HSE predicts that the (1 1 0) facet of tetragonal Al₄GaY₅ (P4/mmm) (thickness t = 7.5 Å) has a calculated band-gap energy of 0.00 eV. HSE gives the (1 1 0) facet of tetragonal Mo₃Nb₂Ta (P4/mmm) (thickness t = 9.0 Å) a calculated band-gap energy of 0.00 eV. HISS predicts that NbS2F2 (P-1) has a calculated band-gap energy of 3.23 eV. BEEF-vdW predicts that orthorhombic B₄W₃ (Immm) has a calculated band-gap energy of 0.00 eV.